DFT results

Ba2AuAs (Fm-3m), on the lattice of Ba2AuSb by PET-OMat-S (machine-learned potential) => lowest optical phonon frequency at Γ (imaginary shown as negative) 39.10 cm⁻¹
InGeO₃ (P3̄1m, no. 162) by r2SCAN+D3(BJ)-ATM => formation enthalpy -1.69 eV/atom
MoSi2-type Ti2Zn (I4/mmm) by r²SCAN => bulk resistivity at room temperature 49.0 micro-ohm cm
Ti₄SiC₂S (P6̄m2, no. 187) by PET-OMat-S (machine-learned potential) => formation enthalpy -1.04 eV/atom
RbCsP₂F₈ (C2, no. 5) by GGA-PBEsol (remark: doubtful) => cell length b 4.937 Å, unit-cell parameter c 8.569 Å
La₂TmO₄I (P4/mmm, no. 123) by GGA-PBEsol => crystal density 6.944 g/cm3, mean distance to the closest neighbouring atom 2.458 Å, a-axis length 4.004 Å, unit-cell parameter c 9.510 Å, average distance from the La site to its 4 nearest neighbors 2.261 Å
cadmium monoxide (CdO) (P4₂/mnm, no. 136) by GGA-PBEsol => Voigt–Reuss–Hill shear modulus 13.44 GPa, Hill-averaged Young's modulus 38.44 GPa, elastic constant C11 92.81 GPa, elastic constant C12 80.71 GPa, elastic constant C13 97.16 GPa, elastic constant C33 155.9 GPa
Zn2Ga2O5 (R3m) by GGA-PBEsol (remark: doubtful) => mean electronic dielectric constant ε_∞ 4.600, directionally averaged long-wavelength refractive index 2.145
Ge₃Se₄O₂ (P1, no. 1) by evGW0@PBEsol => calculated band gap 2.53 eV
AlW₂ (I4/mcm, no. 140) by HSE => average DOS within approximately ±0.2 eV of the Fermi level 0.355 states/eV per atom, Voigt–Reuss–Hill shear modulus 125.5 GPa, Hill-averaged Young's modulus 323.9 GPa, elastic constant C11 398.3 GPa, elastic constant C12 224.8 GPa, elastic constant C13 160.9 GPa
Ga₇InSe₆S₂ (P3m1, no. 156), uniaxial [112̄0] strain of -2% by HSEsol+SOC => calculated E_g^dir 1.836 eV
chalcopyrite zinc silicon diphosphide (I4̄2d, no. 122), P = 5 GPa by HSE => calculated band gap 1.91 eV; vs observed: ZnSiP2 (chalcopyrite, I-42d) at ambient pressure: band gap 2.07 eV
AlAgAu₂ (R3̄m, no. 166) by MACE-MPA-0 (machine-learned potential) (remark: without LO-TO splitting) => highest phonon wavenumber at q = 0 (without LO–TO splitting) 290 cm⁻¹
Zn₄SSeTe₂ (Cm, no. 8), +3% strain along the [010] axis, no transverse cell relaxation by GGA-PBEsol (remark: without LO-TO splitting) => highest phonon wavenumber at q = 0 (without LO–TO splitting) 290 cm⁻¹
Pt₈WMo (P4/m, no. 83) by OFR2 => volume 15.1 A^3/atom
Mg₂Sr₂SiGe (P4mm, no. 99) by HSE (remark: without LO-TO splitting) => highest phonon wavenumber at q = 0 (without LO–TO splitting) 299 cm⁻¹
CsBrF₂ (R3̄m, no. 166) by GGA-PBEsol => formation enthalpy -1.86 eV/atom
MgBe₅S₄Te₂ (P3m1, no. 156) by r²SCAN => calculated E_g^dir 2.133 eV
Mg2CdZnTe4 (I-4) by r²SCAN => a-axis length 6.402 Å, unit-cell parameter c 12.79 Å, crystal density 4.666 g/cm3, mean distance to the closest neighbouring atom 2.719 Å
TiSnPtSe6 (P3m1), +3.6% biaxial strain in the (0001) plane by r2SCAN+rVV10 => calculated band gap 0.00 eV
Na₄Cs₄Po₃Te (I4mm, no. 107) by GGA-PBEsol => ε(0) 9.1
Pt₃NbS₈ (P3̄m1, no. 164), using the NbSn₃S₈ cell parameters by HSE => calculated band gap 0.00 eV
FeLaF₆ (Fm3̄m, no. 225) by HSE => calculated band gap 5.21 eV
Ag₂WNbTa₂ (Cmmm, no. 65) by rev-vdW-DF2 => average DOS within approximately ±0.2 eV of the Fermi level 0.576 states/eV per atom